[PBE+D3(BJ)] Sn5S9Se (Cm), sheet, 1L: mean nearest-neighbour distance = 2.588 Å, height difference Δz between the highest and lowest atoms = 3.228 Å, lattice parameter along the a axis = 3.685 Å, b-axis lattice constant = 31.82 Å
[DFT (r2SCAN)] Hf2TiCN2 (P3m1), (11-20) face, 9.5 Å thick film: mean nearest-neighbour distance = 2.131 Å, vertical distance between the film's topmost and bottommost nuclei = 7.923 Å, minimum interatomic distance = 2.043 Å
[DFT-PBE] TaW (P2/m), (100) face, 9.4 Å thick film: mean nearest-neighbour distance = 2.659 Å, vertical distance between the film's topmost and bottommost nuclei = 8.110 Å, minimum interatomic distance = 2.513 Å
[DFT-PBE] pyrite-type ZnSe2, (110) face, 4.5 Å thick film: mean nearest-neighbour distance = 2.427 Å, vertical distance between the film's topmost and bottommost nuclei = 4.588 Å, minimum interatomic distance = 2.399 Å
[PBE+D3(BJ)] SnPtS4 (C2/m), sheet, layer count 2: mean nearest-neighbour distance = 2.429 Å, height difference Δz between the highest and lowest atoms = 8.271 Å, mean layer spacing = 5.445 Å
[DFT-PBEsol] beta-Si3N4 (P63/m), (0001) surface, 4.4 Å film: mean nearest-neighbour distance = 1.670 Å, vertical distance between the film's topmost and bottommost nuclei = 3.615 Å, minimum interatomic distance = 1.613 Å
[DFT-PBE] GeSe2 (Fdd2), (010) face, 10.1 Å thick film: mean nearest-neighbour distance = 2.405 Å, vertical distance between the film's topmost and bottommost nuclei = 8.968 Å, minimum interatomic distance = 2.376 Å
[DFT-PBE] Mg2BeCd2Te5 (R3m), (11-20) face, 6.8 Å thick film: mean nearest-neighbour distance = 2.681 Å, vertical distance between the film's topmost and bottommost nuclei = 5.120 Å, minimum interatomic distance = 2.387 Å
[DFT-PBE] In6Al, (100) film, thickness ~12 Å, Sn replacing the outermost In atoms: mean nearest-neighbour distance = 3.051 Å, height difference Δz between the highest and lowest atoms = 10.33 Å, minimum distance d_min from a substitution site to any atom in the rest of the slab = 2.922 Å
[DFT (r2SCAN)] rock-salt LiCl (Fm-3m), (110) surface, 3.6 Å film: mean nearest-neighbour distance = 2.295 Å, vertical distance between the film's topmost and bottommost nuclei = 1.927 Å, minimum interatomic distance = 2.295 Å
[DFT-PBE] Zn2SeTe (P3m1), (11-20) face, 6.3 Å thick film: mean nearest-neighbour distance = 2.481 Å, vertical distance between the film's topmost and bottommost nuclei = 4.725 Å, minimum interatomic distance = 2.405 Å
[DFT-PBE] CuO, (101) film, thickness ~10 Å, Se replacing the outermost O atoms: mean nearest-neighbour distance = 1.982 Å, height difference Δz between the highest and lowest atoms = 10.65 Å, minimum distance d_min from a substitution site to any atom in the rest of the slab = 2.276 Å